First-principles data

compound & symmetry & system & functional & Hill shear modulus [GPa] & isotropic Young's modulus in the Voigt–Reuss–Hill (VRH) scheme [GPa] & VRH Poisson's ratio & v$_{L}$ (polycrystal) [km/s] & v$_{t}$ (polycrystal) [km/s] & θ$_{D}$^el [K] \\
\hline
V$_{4}$TaZr & Pmma & 2/2 SL & PET-MAD-S 1.6 (machine-learned potential) & 49.78 & 133.2 & 0.338 & 4.933 & 2.440 & 325.3 \\